Calculated properties

rev-vdW-DF2 run on bare copper (111) substrate, band of the symmetric Mo-C stretch of C bonded to Mo and O (mixed with the skeletal bend at C bonded to Mo and O; one mode per cell) at the reacting site after the step Mo(CO)6 → Mo(CO)5* + CO*, 0.9 nm² cell (remark: such values missed their lab check in r2SCAN+rVV10; the product may have lower forms) finished: ω_harm = 449 cm-1
rev-vdW-DF2 run on bilayer of GaSe-type GaInS2 (S-In-Ga-S from the bottom) on SnSe2 in AbC BccB stacking, sites lettered from the bottom, anions in capitals, strained to a common lattice (remark: not checked against measurements) finished: Δφ (electrostatic potential in vacuum, above minus below) = 264.5 mV, rigid-layer shear mode frequency = 14.0 cm-1, layer-breathing mode (LBM) frequency for rigid layers = 27.4 cm-1
rev-vdW-DF2 run on surface step Zr(C2H4)Br3* → ZrBr3* + C2H4* on Al-terminated ZrAl3(110) with the D0₂₃ structure finished: stretched Zr-C bond length in the TS geometry (bond breaking) = 4.54 Å, absolute value of the transition-state imaginary frequency, frozen slab = 19 cm-1, ΔE_ZPE‡ for the forward reaction = 0.00 eV
PBEsol run on tungsten carbide in P-6m2, WC-type structure, in shear on (11-22) along [-1-123], other stresses relaxed (remark: not checked against measurements) finished: engineering shear strain γ_m corresponding to the stress maximum = 28 %
HSE06 run on diamond-cubic Ge in Fd-3m, Co on Ge's site, at the measured lattice, charge -1, spin 1, about C3v symmetry, nucleus: Ge with 1 Co at 2.36 Å and 3 Ge at 2.43 to 2.47 Å, 2.36 Å from the atom with the most spin, mean of 3 alike (remark: sensitive to the k-mesh; the isotropic part lacks core polarization) finished: isotropic component of the germanium-73 hyperfine tensor = -10.6 MHz, anisotropic ⁷³Ge hyperfine coupling constant b (A∥ = a + 2b) = 0.75 MHz
r2SCAN-D4//ωB97X-D3(BJ) run on gas-phase dissociative electron attachment e⁻ + Zr(OMe)4(PH3) → Zr(OMe)3(PH3) + OCH3⁻ (remark: not checked against measurements) finished: thermochemical threshold at 0 K = 3.10 eV
HSE06 run on cadmium telluride, magnesium interstitial (Mg_i) (remark: a further charge may be stable; a lower state may be missing; this method missed its lab check) finished: highest stable defect charge state = 2 e, lowest stable net charge = 0.00 e
r2SCAN+rVV10 run on isolated slab with 6 metal-atom layers built from bulk ferroelectric Pca21 HfO2 in the (111) orientation, polar axis c, with 1 × (OH⁻ added on the positive face and H⁺ added on the negative face) per 45 Å² cell (remark: not checked against measurements) finished: effective coordination number CN_eff for cation plane 1, starting from the surface with positive polarization charge = 6.1, effective coordination number CN_eff for cation plane 2, starting from the surface with positive polarization charge = 6.8, effective coordination number CN_eff for cation plane 3, starting from the surface with positive polarization charge = 6.8, effective coordination number CN_eff for cation plane 4, starting from the surface with positive polarization charge = 6.8, effective coordination number CN_eff for cation plane 5, starting from the surface with positive polarization charge = 6.8, effective coordination number CN_eff for cation plane 6, starting from the surface with positive polarization charge = 5.9
HSE06 run on aluminum nitride, boron dopant on an aluminum site complexed with a magnesium dopant on an aluminum site (B_Al–Mg_Al), charge +1, spin 1, about Cs symmetry, nucleus: Al with 4 N at 1.87 to 1.91 Å, 6.03 Å from the atom with the most spin (remark: the isotropic part lacks core polarization) finished: ²⁷Al principal hyperfine constant A_ii (smallest in magnitude) = -11.6 MHz, intermediate-magnitude principal value of the ²⁷Al hyperfine tensor = -13.8 MHz, largest-magnitude principal value of the ²⁷Al hyperfine tensor = -14.3 MHz
HSE06 (partly with r2SCAN force constants) + T-matrix and Boltzmann transport run on tetragonal rutile tin dioxide, iron dopant on a tin site (Fe_Sn), charge -1, 5 unpaired electrons, no free-carrier scattering, 1e20 defects/cm³ (remark: the same calculation in r2SCAN missed its lab check on dopants that give free carriers; the defect's scattering is probably a little low; leaves out scattering by the defect's spin or reorientation) finished: average phonon-defect relaxation rate 1/τ at 1.5 THz, force-constant change only = 0.14 ns⁻¹, average phonon-defect relaxation rate 1/τ at 2 THz, force-constant change only = 0.50 ns⁻¹, average phonon-defect relaxation rate 1/τ at 3 THz, force-constant change only = 9.9 ns⁻¹, average phonon-defect relaxation rate 1/τ at 4 THz, force-constant change only = 33 ns⁻¹, average phonon-defect relaxation rate 1/τ at 6 THz, force-constant change only = 26 ns⁻¹, average phonon-defect relaxation rate 1/τ at 8 THz, force-constant change only = 37 ns⁻¹
TASK on r2SCAN geometries run on ZnO:Bi (P6₃mc) with [Bi] = 5.9×10²⁰ cm⁻³ (1.39% of Zn sites), periodic array of neutral dopants, at the undoped r2SCAN lattice, no spin-orbit coupling (remark: the same calculation in HSE06 missed its lab check) finished: calculated host band gap change from the same number of free electrons alone (jellium countercharge, no dopant atoms) = -0.029 eV, upward shift of the absorption onset energy (pristine host, same electron density, uniform neutralising background) = 0.857 eV, optical mass of the pristine host at the same free-electron density with compensating jellium = 0.397 mₑ, unscreened Drude plasma energy with the dopants replaced by jellium at the same free-electron density = 1.43 eV
optB86b-vdW on r2SCAN geometries run on zirconium diboride in P6/mmm, indium diffusion by exchange with a vacancy, on Zr's site, paired with a vacancy of Zr (remark: not checked against measurements; may not be converged with the cell's size) finished: binding energy of the solute–vacancy pair (positive values mean binding) = 0.15 eV